Calculations on the (001) surface of Pb5S4Se (space group I4/m) (11.9 Å film) with HSE12 yield an E_vac − E_CBM of 2.70 eV.
With rMS-RPBEl, we obtain for a NaZr₂AsTe₂(112̄0) slab (space group No. 166) (7.9-Å-thick slab) a calculated VBM–CBM gap of 0.00 eV.
With r2SCAN+SOC, we obtain for TaNbMoAl₉ (space group No. 42) a density of states within about 0.4 eV of the Fermi energy of 0.294 states/eV per atom.
With HSE06, we obtain for Sc4RhCu2Ga (space group R-3m) a calculated VBM–CBM gap of 0.00 eV.
With PBEsol, we obtain for BaAgI₃ (space group No. 12) an orientationally averaged effective hole mass (harmonic average) of 0.575 m_e, a shear modulus (VRH average) of 7.72 GPa, a modulus of elasticity (Hill average) of 20.55 GPa, a Voigt-Reuss-Hill Poisson ratio ν_VRH of 0.330 and an aggregate compressional wave velocity VP of 2.391 km/s.
Calculations on cadmium replacing silicon in ilmenite-type zinc metasilicate (space group No. 148) (1 in every 14 substituted) with r2SCAN+D3(BJ) yield a total spin magnetic moment of the cell of 2 Bohr magnetons and a largest local magnetic moment (spin contribution) of 0.230 Bohr magnetons.
Calculations on an ordered Cd₀.₂Zn₀.₈O(100) slab (space group No. 82) (14.7-Å-thick slab) with HSE03 yield a calculated VBM–CBM gap of 1.88 eV.
Calculations on the neutral tin vacancy (next to 3 Ag, 3 Pd and 6 Sn) in PdAg₅Sn₂ (space group No. 156) (relative to the pure elements, supercell of 32 atoms) with HSE06 (remark: doubtful: it includes the strain energy of another functional's geometry) yield a defect formation enthalpy ΔHf of 0.05 eV.
With PET-OMat-S (machine-learned potential), we obtain for Li₃TiCo₈Si₄ (space group No. 221) a shear modulus (VRH average) of 114.9 GPa, a modulus of elasticity (Hill average) of 283.9 GPa, a highest zone-center phonon frequency of the computed cell of 521.4 cm^-1, a mixing enthalpy with respect to Fm3̄m TiCo₂Si and Fm3̄m LiCo₂Si of -26.18 meV/atom, a Voigt-Reuss-Hill Poisson ratio ν_VRH of 0.235 and an aggregate compressional wave velocity VP of 7.205 km/s.
With rMS-RPBEl, we obtain for a La₂Al₂Ge(100) slab (space group No. 63) (8.2-Å-thick slab) (remark: doubtful: the cells may differ in a second way, such as a distortion that only some of them made, so their differences needn't come from the stated change) a density of states within about 0.2 eV of the Fermi energy of 0.521 states/eV per atom.
With OFR2, we obtain for bismuth replacing tin in Cu₂CdSnS₃Se (space group No. 8) (1 in every 4 substituted) a calculated electronic gap between occupied and empty levels of 0.000 eV.
Calculations on a neutral Sb-on-V antisite in VPd6Sb (space group P4/mmm) (32-atom cell, from the pure elements) with r²SCAN yield a defect formation enthalpy ΔHf of -0.24 eV.
Calculations on NdAlSiGe (space group P3m1) with PBEsol yield a density of states within about 0.4 eV of the Fermi energy of 1.640 states/eV per atom, a spin polarisation in the vicinity of the Fermi level of 82.90 %, a largest local magnetic moment (spin contribution) of 3.280 Bohr magnetons and a mixing enthalpy with respect to P3̄m1 NdAlSi₂ and P3̄m1 NdAlGe₂ of 9.352 meV/atom.
Calculations on Ta₂VRu₅ (space group No. 55) with BEEF-vdW (remark: doubtful: it includes the strain energy of another functional's geometry) yield a heat of formation of -0.33 eV/atom.
Calculations on gallium replacing tin (5-fold site) in Ba₂Pd₄Sn₃Bi (space group No. 21) (1 in every 9 substituted) with HSE06 yield a density of states within about 0.4 eV of the Fermi energy of 0.363 states/eV per atom.
With PET-OMAD-S (machine-learned potential), we obtain for Ti₄WN₅ (space group No. 69) an average volume per atom of 9.4 Å³/atom.
With rVV10, we obtain for a freestanding sheet of ordered Zr₀.₅Ti₀.₅I₂ (space group No. 8) (1L) a cleaving energy of 0.33 J m-2.
With r2SCAN+SOC, we obtain for Sc₃Ir₂Cu (space group No. 65) a density of states within about 0.4 eV of the Fermi energy of 0.488 states/eV per atom.
Calculations on gallium replacing aluminum in ordered YSc₀.₅Al₀.₅N₂ (space group No. 82) (1 in every 4 substituted) with PBEsol0 yield a calculated max. energy gap near EF of 4.000 eV and a calculated electronic gap between occupied and empty levels of 4.000 eV.
With vdW-DF-cx, we obtain for zinc replacing copper (site 1 of 3) in MgCu₉Sn₂ (space group No. 166) (11.1% Zn substitution) a density of states within about 0.4 eV of the Fermi energy of 0.312 states/eV per atom.
With r²SCAN, we obtain for a neutral Au-on-Se antisite (next to 2 Cr and 1 Se) in CrAuSe4 (space group P2/m) (24-atom cell) (remark: doubtful: the moment doesn't fit the electron count, so bands are partly filled on this k-mesh) a total spin magnetic moment of the cell of 0.715 Bohr magnetons and a largest local magnetic moment (spin contribution) of 3.142 Bohr magnetons.
With OFR2, we obtain for a neutral calcium-on-gallium antisite (8-fold site) in CaIrGa₃ (space group No. 107) (relative to the pure elements, supercell of 25 atoms) (remark: doubtful: it includes the strain energy of another functional's geometry) a defect formation enthalpy ΔHf of 0.80 eV.
With HSE06, we obtain for a (100) slab of Hf₄Se (~8 Å thick, outermost Hf replaced by Sn) a work function Φ of 4.55 eV.
Calculations on the neutral barium self-interstitial in NaBa₄CuC₂O₁₀ (space group No. 121) (supercell size: 36 atoms) with r²SCAN (remark: doubtful) yield a calculated max. energy gap near EF of 2.014 eV.